Simulation summary

crystal  functional  remark  reaction energy (electronic) [eV]  ΔG at 200 °C with each gas at 1 bar [eV]  ΔG at 300 °C with each gas at 1 bar [eV]  ΔG at 400 °C with each gas at 1 bar [eV]
reaction ScCp2Cl(g) + 19/4 [AlH(CH3)2]2(g) → Al3Sc(s) + 2 AlCp(g) + 7/2 Al(CH3)3(g) + AlCl(g) + 1/2 H2(g) + 17/2 CH4(g)  optB88-vdW//rev-vdW-DF2  this method missed its lab check, putting depositions too far uphill  2.49  -2.98  -4.16  -5.30